Calculated properties

a collision-limit estimate on CCSD(T)//PBE0-D3(BJ) run on gas-phase reaction Se(OiPr)2 → Se(OiPr) + OiPr (remark: not checked against measurements) finished: common logarithm of an upper bound on the high-pressure-limit rate constant in s⁻¹ at 200 °C = -7.4, common logarithm of an upper bound on the high-pressure-limit rate constant in s⁻¹ at 300 °C = -2.6, common logarithm of an upper bound on the high-pressure-limit rate constant in s⁻¹ at 400 °C = 0.9